Computed values

Q: What does optB88-vdW give for tetragonal La2Rh2In(100) in P4/mbm, No. 127 (11.4 Å thick layer)?
A: The density of states within about 0.2 eV of the Fermi level is 0.627 states/eV per atom.

Task: estimate the vdW-DF3-opt1 result for cubic CsBaIrH6(110) in F-43m, No. 216 (11.7 Å thick layer).
Answer: electron affinity 1.66 eV